formula & symmetry & theory & minimum nearest-neighbour distance for Se [Å] \\
\hline
monoclinic selenium & P2$_{1}$/c & r2SCAN+D3(BJ) & 2.335 \\